Calculated properties

Formula  Space group  System  Theory  Remark  Result
PtAu3  Pmm2  neutral Au monovacancy (site 1 of 3), platinum-rich, 32 atoms/cell  PBEsol  -  formation energy 0.59 eV
(11-20)-oriented HgInPSe surface  R3m  d_slab = 12.6 Å  PET-OMat-S (machine-learned potential)  -  specific surface energy 0.31 J/m2
(100)-oriented BaFeSi3 surface  I4mm  d_slab = 8.5 Å  HISS  -  net magnetization 0.55 μ_B/atom
(100)-oriented CoNi2Al4 surface  C2/m  d_slab = 8.7 Å  r2SCAN  -  density of states N(E) averaged over approximately EF ± 0.2 eV 0.365 states/eV per atom
Zr2Ti3Ni2  C2/m  Co on the Ni site, on 1 of 8 sublattice sites  HSE06  -  density of states N(E) averaged over approximately EF ± 0.4 eV 0.642 states/eV per atom
Ca2Cu2Si  C2/c  -  r2SCAN  -  a-axis lattice constant 9.235 angstrom; unit cell dimension b 5.512 angstrom; c-axis lattice parameter 7.840 angstrom; calculated density 4.006 g/cc; mean NN distance 2.655 angstrom; angle β between the conventional lattice vectors a and c 102.1 deg
Ni3Cu5  Cmmm  -  r2SCAN  -  V/N 11.0 Å³ per atom
(100)-oriented TiHf2NbO8 surface  Cmmm  d_slab = 10.1 Å  HSE06  doubtful  calculated band gap 0.76 eV